(110)-oriented PdRb2F3Br surface [Amm2], film thickness 7.2 Å by GGA-PBEsol (remark: doubtful: the cells may differ in a second way, such as a distortion that only some of them made, so their differences needn't come from the stated change) -> surface energy σ 0.20 J m⁻²
AlNiPtCo [R3m] by v2-sregTM -> net magnetization 0.49 μB per atom
W3Ta2Ti [P4/mmm], point defect Mo_Ta, substitution level 1/8 by GGA-PBEsol -> substitution energy E_sub -0.13 eV
CaSnS2 [P4/nmm] by HSE -> lattice parameter along the a axis 4.075 Å, c-axis lattice parameter 11.62 Å
LaAuO3 [P21/m], (100) surface, 11.4 Å film by HSEsol -> ionisation energy 5.25 eV
MoNiAs [P-62m], (10-10) surface, 5.2 Å film by HSE -> calculated band gap 0.00 eV
Li2ClBr [P-4m2] by SCAN -> calculated largest spacing between adjacent energy levels near the Fermi level 5.879 eV, calculated highest occupied to lowest unoccupied eigenvalue gap 5.879 eV
Al5In2P2As5 [Cm], point defect Hg_In (next to 4 As), substitution level 1/6 by BEEF-vdW (remark: doubtful) -> substitution energy E_sub 1.41 eV
ZrGe2N4 [I-42d] by GGA-PBEsol (remark: doubtful: the cell and its end members may not have kept one structure) -> mixing enthalpy with respect to I-43d Zr3N4 and I-43d Ge3N4 95.18 meV atom⁻¹
Cu2NiSi [I-4m2] by HSE (remark: doubtful: it includes the strain energy of another functional's geometry) -> enthalpy of formation -0.17 eV per atom
Al4Pu [Imma] by PET-OMat-S (machine-learned potential) (remark: not the ground state) -> minimum optical phonon frequency ω_min at the Γ point (imaginary modes negative) 81.69 cm^-1
Ti2Hf2S5Se3 [Pm], point defect V_S (q = 0) (site 2 of 5), 24-site supercell, all Δμ = 0 relative to the elemental phases by r²SCAN (remark: doubtful: it includes the strain energy of another functional's geometry) -> formation energy E_f 3.23 eV
ScZr7 [Immm], (100) surface, 7.8 Å film by r2SCAN+SOC (remark: doubtful: it includes the strain energy of another functional's geometry) -> surface energy σ 1.85 J m⁻²
SnSi5C6 [Pmm2], point defect O_i (q = 0), 48-site supercell, all Δμ = 0 relative to the elemental phases by PBEsol+D3(BJ) (remark: doubtful: it includes the strain energy of another functional's geometry) -> formation energy E_f -0.09 eV
GaHg2CsSe4, (001) film, with a thickness of about 9 Å, orientation given in the ordered crystal's own axes by GGA-PBEsol -> ionisation energy 5.57 eV
NbSc2LiN4 [Fmm2] by B3PW91 -> calculated largest spacing between adjacent energy levels near the Fermi level 2.014 eV, calculated highest occupied to lowest unoccupied eigenvalue gap 2.014 eV
(100)-oriented AlIn2As2Sb surface [I-4m2], film thickness 4.3 Å by GGA-PBEsol -> ionisation energy 4.82 eV
CuCa2Ge2 [C2/m], point defect Hf_Ca (11-fold site), substitution level 1/12 by HSE -> substitution energy E_sub 0.39 eV
Ba2HfZrF12 [C222] by HSE -> atomic volume 15.0 Å3/atom
Ga2Ru3V3 [R3m] by PET-OMAD-S (machine-learned potential) -> minimum optical phonon frequency ω_min at the Γ point (imaginary modes negative) 114.3 cm^-1
SnHgAg2Se4 [Pmn2_1], point defect Fe_Ag, substitution level 1/8 by HSE -> total magnetic moment per cell 5 μ_B, largest atomic spin magnetic moment 3.762 μ_B
Ag2BaSiSTe3 [P1] by rSCAN (remark: doubtful: it includes the strain energy of another functional's geometry) -> enthalpy of formation -0.71 eV per atom
Ti2HfTe6 [P-31m], sheet, 4L by HISS -> mean density of states in a window of roughly ±0.2 eV centred on EF 0.197 states/eV per atom
Hf3Zr3TiN7 [I4mm] by mBEEF -> mean density of states in a window of roughly ±0.4 eV centred on EF 0.339 states/eV per atom